Simulation summary

compound; space group; system; functional; remark; result
Sb₅Sr₈Te; I4̄; -; N12; -; DOS within ~0.4 eV of E_F 0.542 states/eV per atom
B₂VW₂; P4/mbm; neutral W-site vacancy (v_{W}), simulation box of 30 atoms; SG4; -; DOS within ~0.4 eV of E_F 0.425 states/eV per atom
AsTi₂; P31m; -; HSE06; -; DOS within ~0.4 eV of E_F 0.675 states/eV per atom
Sc2Ni12P7; P-6; neutral Sc vacancy (18-fold site), 42-atom cell; r²SCAN+rVV10; -; DOS within ~0.4 eV of E_F 0.530 states/eV per atom
Pd₁₂Ti₃Y; P4/mmm; -; mBEEF; -; DOS within ~0.4 eV of E_F 0.243 states/eV per atom
MnSi₂V₅; P4̄m2; -; AM05; doubtful: the average over energy may be far from the value at the Fermi level itself, and can even change the other way; DOS within ~0.4 eV of E_F 0.895 states/eV per atom
Au3In3Sb; R-3; Cd substituting for In, 1 in 12; vdW-DF-C09; doubtful; DOS within ~0.4 eV of E_F 0.348 states/eV per atom
Al₅Ba₂SnSr₃; P6̄m2; Zn atom occupying an Al lattice site (Zn_{Al}) (3-fold site), 1/20 substitution; r2SCAN; doubtful; DOS within ~0.4 eV of E_F 0.344 states/eV per atom
Ta3NbC2N2; P-6m2; neutral Ta-on-Nb antisite, 32-atom cell; EV93; -; DOS within ~0.4 eV of E_F 0.512 states/eV per atom
N₃Sc₂Zr; P3̄m1; -; HSE06; -; DOS within ~0.4 eV of E_F 0.141 states/eV per atom
Mn₃Nb₂Pd; P6₃/mmc; Li atom occupying a Pd lattice site (Li_{Pd}), 1/6 substitution; TM; doubtful: the average over energy may be far from the value at the Fermi level itself, and can even change the other way; DOS within ~0.4 eV of E_F 0.949 states/eV per atom
AgNi₂Ti₂; P4/mbm; Zr atom occupying a Ti lattice site (Zr_{Ti}), 1/12 substitution; r2SCAN; -; DOS within ~0.4 eV of E_F 0.749 states/eV per atom
ordered PtS₀.₈Se₁.₂; P3̄m1; neutral Se-site vacancy (V_{Se}) (site 3 of 3), simulation box of 60 atoms; rVV10; -; DOS within ~0.4 eV of E_F 0.261 states/eV per atom
Al₈La₃Sr; Cm; neutral La-site vacancy (V_{La}) (next to 12 Al, 1 La and 3 Sr), simulation box of 36 atoms; AM05; -; DOS within ~0.4 eV of E_F 0.561 states/eV per atom
orthorhombic Al₆Mn; -; -; PBEsol; -; DOS within ~0.4 eV of E_F 0.336 states/eV per atom
V2Ir3Zn; P4/mmm; Cu substituting for Zn, 1 in 4; r²SCAN+D3(BJ); -; DOS within ~0.4 eV of E_F 0.821 states/eV per atom
IrMo₃; Pm3̄n; -; rev-vdW-DF2; -; DOS within ~0.4 eV of E_F 1.101 states/eV per atom
C₃Hf₂SiW₂; P6₃/mmc; Nb atom occupying a W lattice site (Nb_{W}), 25% Nb substitution; r2SCAN; -; DOS within ~0.4 eV of E_F 0.328 states/eV per atom
BiLaY; P4/nmm; -; r2SCAN; -; "DOS within ~0.4 eV of E_F 0.886 states/eV per atom; Hill-averaged shear modulus G_H 31.96 GPa; E_VRH 80.27 GPa; C11 87.93 GPa; C12 46.49 GPa; C13 26.26 GPa"
Al₆CoRu₅; P4/mmm; neutral Ru-site vacancy (V_{Ru}) (site 2 of 3), simulation box of 24 atoms; HSE06; -; DOS within ~0.4 eV of E_F 0.489 states/eV per atom
BiNb₂Pd₉; P4/mmm; W atom occupying a Nb lattice site (W_{Nb}), 1/4 substitution; vdW-DF-cx; -; DOS within ~0.4 eV of E_F 0.826 states/eV per atom
Au₂Nb₃; I4/mmm; Pt atom occupying an Au lattice site (Pt_{Au}), 1/10 substitution; r²SCAN-L; -; DOS within ~0.4 eV of E_F 0.692 states/eV per atom
MgAg3Ga3; R-3; neutral Ag-on-Mg antisite, 28-atom cell; BEEF-vdW; -; DOS within ~0.4 eV of E_F 0.250 states/eV per atom
Al₃Ru₂; I4/mmm; Au atom occupying an Al lattice site (Au_{Al}) (next to 6 Al and 8 Ru), 1/15 substitution; r²SCAN+SOC; -; DOS within ~0.4 eV of E_F 0.264 states/eV per atom